{"formula": "am-InGaZnO4", "case": "O atom (neighbours Ga at 1.80 Å (which has 4 O), Ga at 1.92 Å (5 O), In at 2.05 Å (6 O); 3.41 Å from the defect) at an O vacancy (charge +2; the missing O was bonded to 2 Ga and 1 Zn; nearest metals Ga at 2.3 Å, Zn at 2.6 Å, Ga at 3.0 Å, Ga at 3.4 Å and Zn at 3.4 Å)", "xc": "LAK with a full core hole on r2SCAN geometries", "remark": "such values missed their lab check; a learned potential made the glass", "O K-edge absorption onset shift relative to the same atom without the defect [eV]": -0.16, "O K-edge XAS centroid shift vs. the same atom in the defect-free structure [eV]": 0.02}